DFT results

1. initially clean W(110) surface with O at a coverage of 3.5 × 10¹⁴ cm⁻², recoil ejection of WO from the surface, WO with its shared ligands kicked outward normal to the surface, its W bonded to 10 surface W atoms and its O atoms making 2 bonds to surface W, W 1.15 Å under the uppermost atom, 0.85 nm², 0 K, one run at 11.77 eV recoil, fragment being the kicked atoms carrying any ligands that held on, minus any that split away: r2SCAN molecular dynamics force pulling the departing fragment back (at 16.03 fs) 4.72 eV/Å, force pulling the departing fragment back (at 33.18 fs) 4.35 eV/Å, force pulling the departing fragment back (at 54.18 fs) 5.25 eV/Å, force pulling the departing fragment back (at 78.18 fs) 0.53 eV/Å, force pulling the departing fragment back (at 105.16 fs) 3.59 eV/Å, force pulling the departing fragment back (at 141.16 fs) 3.36 eV/Å
2. amorphous HfO2 with 6.7 OH per nm², then modified (added HF: 1.7 per nm²), recoil ejection of HfF(OH) from the surface, kick along the outward normal to the group HfF(OH) as a whole, which has 4 Hf-O bonds to the surface and whose Hf lies 2.06 Å below the highest atom, 1.19 nm² cell at 0 K, one trajectory after a recoil of 10.69 eV, the departing fragment being the kicked atoms with any ligands that hung on them, less any that have broken away: r2SCAN molecular dynamics (remark: may be off, as the trajectory didn't conserve energy well; a learned potential made the glass) force pulling the departing fragment back (at 17.8 fs) 6.12 eV/Å, force pulling the departing fragment back (at 37.3 fs) 7.20 eV/Å, force pulling the departing fragment back (at 64.3 fs) 4.78 eV/Å, force pulling the departing fragment back (at 106.3 fs) 1.38 eV/Å, force pulling the departing fragment back (at 155.8 fs) 0.50 eV/Å, force pulling the departing fragment back (at 210.41 fs) -0.23 eV/Å
3. wz-ZnO(10-10) surface, modified from bare by replacing O with 2 F (0.7 nm⁻²), recoil ejection of Zn from the surface, kick along the outward normal to the Zn atom, which has 2 Zn-O and 2 Zn-F bonds to the surface and lies 1.36 Å below the highest atom, 1.34 nm² cell at 0 K, one trajectory after a recoil of 9.324 eV, the departing fragment being the kicked atoms with any ligands that hung on them, less any that have broken away: r2SCAN molecular dynamics force pulling the departing fragment back (at 10.09 fs) 5.96 eV/Å, force pulling the departing fragment back (at 22.37 fs) 3.74 eV/Å, force pulling the departing fragment back (at 37.25 fs) 2.77 eV/Å, force pulling the departing fragment back (at 54.99 fs) 1.38 eV/Å, force pulling the departing fragment back (at 72.99 fs) 0.84 eV/Å, force pulling the departing fragment back (at 96.99 fs) -1.80 eV/Å
4. initially clean Cu(110) surface with Cl at a coverage of 8.4 × 10¹⁴ cm⁻², recoil ejection of Cu from the surface, kick along the outward normal to the Cu atom, which has 7 Cu-Cu and 2 Cu-Cl bonds to the surface and lies 1.82 Å below the highest atom, 0.72 nm² cell at 0 K, one trajectory after a recoil of 6.24 eV, the departing fragment being the kicked atoms with any ligands that hung on them, less any that have broken away: r2SCAN molecular dynamics force pulling the departing fragment back (at 13.57 fs) 1.97 eV/Å, force pulling the departing fragment back (at 24.92 fs) 1.39 eV/Å, force pulling the departing fragment back (at 39.51 fs) 0.71 eV/Å, force pulling the departing fragment back (at 52.2 fs) 1.05 eV/Å, force pulling the departing fragment back (at 68.5 fs) 1.47 eV/Å, force pulling the departing fragment back (at 86.95 fs) 1.77 eV/Å
5. Si(100)-(2×1), with one H on each dimer atom, then modified (H replaced by Br: 1.7 per nm²), recoil ejection of SiBr from the surface, kick along the outward normal to the group SiBr as a whole, which has 3 Si-Si bonds to the surface and whose Si lies 2.08 Å below the highest atom, 1.18 nm² cell at 0 K, one trajectory after a recoil of 19.06 eV, the departing fragment being the kicked atoms with any ligands that hung on them, less any that have broken away: r2SCAN molecular dynamics force pulling the departing fragment back (at 72.09 fs) 1.66 eV/Å, force pulling the departing fragment back (at 85.89 fs) 1.34 eV/Å, force pulling the departing fragment back (at 98.18 fs) 1.10 eV/Å